Within M05-2X, 1T-platinum disulfide (space group P3̄m1) (+2.25% shear strain between [1-100] and [0001]) is found to have a theoretical E_g^dir of 3.728 eV. Within DD-RSH-CAM, ScAlO3 (space group R-3) is found to have a theoretical E_g^dir of 8.423 eV. Within GW (G₀W₀@HSE06), ScAlN2 (space group P-4m2) (+2% biaxial strain in the (001) plane, other dimensions held) is found to have a theoretical E_g^dir of 4.682 eV. Within PBE0@PBE, the sodium lanthanum selenide NaLaSe₂ (space group R3̄m) is found to have a theoretical E_g^dir of 4.243 eV. Within AM05, Rb4AuCl3 (space group Pm-3m) is found to have a theoretical E_g^dir of 3.805 eV. Within HSE06, zinc selenide (space group P6₃/mmc) (remark: doubtful) is found to have a theoretical E_g^dir of 1.744 eV. Experiment gives ZnSe (F-43m) a band gap of 2.7 eV (bulk). Within LDA, 1T-tin diselenide (space group P3̄m1) is found to have a theoretical E_g^dir of 0.676 eV. As measured, SnSe2 (P-3m1) has a smallest direct gap of 1.97 eV (CdI2 type, single crystal, 77 K, allowed direct transitions, optical absorption edge). Within DD-PBE0, tin disulfide (space group P4₂/nmc) is found to have a theoretical E_g^dir of 2.115 eV. Experimentally, SnS2 (CdI2 type, P-3m1) has a smallest direct gap of 2.88 eV (single crystal, forbidden direct transitions, optical absorption).